Simulation summary

- tetragonal Ba2Mg4Sn3Sb (barium magnesium tin antimonide) [#115], substitutional germanium on the antimony site, on 1 of 4 sublattice sites: DFT (PBEsol) (remark: doubtful) mean density of states in a window of roughly ±0.4 eV centred on E_F 0.254 states/eV per atom
- tetragonal Ca-Ag-Al compound Ca2AgAl7 [#99], substitutional lithium on the silver site, on 1 of 4 sublattice sites: DFT (PBEsol) mean density of states in a window of roughly ±0.4 eV centred on E_F 0.264 states/eV per atom
- monoclinic Ti3V2CrC6 (titanium vanadium chromium carbide) [#12]: hybrid DFT (HSE06) mean density of states in a window of roughly ±0.4 eV centred on E_F 0.289 states/eV per atom
- tetragonal Mg6In2N (magnesium indium nitride) [#123], substitutional tin on the indium site, on 1 of 8 sublattice sites: DFT-LDA mean density of states in a window of roughly ±0.4 eV centred on E_F 0.331 states/eV per atom
- Cr3Si-type V3Pt: r2SCAN+SOC mean density of states in a window of roughly ±0.4 eV centred on E_F 1.136 states/eV per atom
- hexagonal NbW4CrN6 (niobium tungsten chromium nitride) [#187], neutral missing tungsten atom (site 2 of 2), calculated in a cell of 48 atoms: DFT (PBEsol) (remark: not the ground state; doubtful) mean density of states in a window of roughly ±0.4 eV centred on E_F 0.487 states/eV per atom, spin polarisation in the vicinity of the Fermi level 8.21 %, M_tot per cell 1.61 μ_B, largest on-site spin moment 1.873 μ_B
- tetragonal triiron aluminide [#139]: DFT (PBEsol) mean density of states in a window of roughly ±0.4 eV centred on E_F 1.021 states/eV per atom, spin polarisation in the vicinity of the Fermi level -24.15 %, largest on-site spin moment 2.354 μ_B [lab value: Fe3Al (D03, Fm-3m): ordered moment = 1.46 μB (for Fe, 298 K, A site, neutron diffraction)]
- trigonal Sc6Sn2Si (scandium tin silicide) [#157], substitutional niobium on the scandium site (12-fold site), on 1 of 18 sublattice sites: DFT (r2SCAN) mean density of states in a window of roughly ±0.4 eV centred on E_F 1.131 states/eV per atom
- monoclinic PtPdTe4 (platinum palladium telluride) [#12]: r2SCAN+D3(BJ) mean density of states in a window of roughly ±0.4 eV centred on E_F 0.412 states/eV per atom
- orthorhombic Pt-Ni-Al compound PtNi2Al3 [#47]: DFT (r2SCAN) mean density of states in a window of roughly ±0.4 eV centred on E_F 0.400 states/eV per atom
- 4Hb-TaS2 [P63/mmc], Br substituting for S (site 1 of 2), 1 in 24: rVV10 mean density of states in a window of roughly ±0.4 eV centred on E_F 0.569 states/eV per atom
- tetragonal Ni6Sb (nickel antimonide) [#123], substitutional cobalt on the nickel site (site 2 of 3), on 1 of 24 sublattice sites: PBEsol+SOC mean density of states in a window of roughly ±0.4 eV centred on E_F 1.301 states/eV per atom, M_tot per cell 9.265 μ_B, largest on-site spin moment 1.824 μ_B, magnitude of the largest atomic orbital magnetic moment 0.081 μ_B
- orthorhombic CuCoNiS4 (copper cobalt nickel sulfide) [#74], neutral missing sulfur atom (next to 2 Co, 1 Cu and 1 Ni), calculated in a cell of 28 atoms: DFT (r2SCAN) mean density of states in a window of roughly ±0.4 eV centred on E_F 0.359 states/eV per atom
- Pt2S2SeTe [Cm], neutral Cu interstitial, 36-atom cell: r2SCAN+rVV10 mean density of states in a window of roughly ±0.4 eV centred on E_F 0.267 states/eV per atom
- tetragonal Ca-Mg-Au-Al compound Ca2MgAu3Al4 [#115], neutral hydrogen interstitial, calculated in a cell of 30 atoms: DFT (PBEsol) mean density of states in a window of roughly ±0.4 eV centred on E_F 0.470 states/eV per atom
- tetragonal Y-Sc-Rh compound YSc2Rh3 [#123]: DFT-LDA mean density of states in a window of roughly ±0.4 eV centred on E_F 0.469 states/eV per atom
- tetragonal SrRu2P2 (strontium ruthenium phosphide) [#139], substitutional copper on the ruthenium site, on 1 of 10 sublattice sites: r2SCAN+rVV10 mean density of states in a window of roughly ±0.4 eV centred on E_F 0.351 states/eV per atom
- Hf4S4Se3Te [P3m1], O substituting for S (site 1 of 4), 1 in 12: HSE06+D3(BJ) mean density of states in a window of roughly ±0.4 eV centred on E_F 0.121 states/eV per atom
- tetragonal CeNi9Si2 (cerium nickel silicide) [#141], neutral silicon on the nickel site (10-fold site), calculated in a cell of 24 atoms: DFT (PBEsol) (remark: doubtful: the average over energy may be far from the value at the Fermi level itself, and can even change the other way) mean density of states in a window of roughly ±0.4 eV centred on E_F 1.129 states/eV per atom
- tetragonal Au-Ag-Al compound Au2AgAl [#123], neutral silver on the gold site, calculated in a cell of 32 atoms: AM05 mean density of states in a window of roughly ±0.4 eV centred on E_F 0.290 states/eV per atom
- orthorhombic Ti3CrN4 (titanium chromium nitride) [#47], substitutional tungsten on the titanium site (site 2 of 2), on 1 of 12 sublattice sites: DFT (PBEsol) mean density of states in a window of roughly ±0.4 eV centred on E_F 0.476 states/eV per atom, spin polarisation in the vicinity of the Fermi level 9.92 %, largest on-site spin moment 2.019 μ_B
- tetragonal ThIrSi3 (thorium iridium silicide) [#107], substitutional gallium on the silicon site (5-fold site), ε_biaxial = -2%, strain plane (001) in the ordered-cell basis, Ga doping level 6.67%: DFT (r2SCAN) mean density of states in a window of roughly ±0.4 eV centred on E_F 0.348 states/eV per atom
- monoclinic Ba2InTe4 (barium indium telluride) [#11], neutral indium on the tellurium site (site 2 of 3), calculated in a cell of 28 atoms: DFT (PBEsol) (remark: doubtful) mean density of states in a window of roughly ±0.4 eV centred on E_F 0.197 states/eV per atom
- rhombohedral CaCu3S3 (calcium copper sulfide) [#148], neutral missing sulfur atom, calculated in a cell of 28 atoms: vdW-DF-C09 mean density of states in a window of roughly ±0.4 eV centred on E_F 0.452 states/eV per atom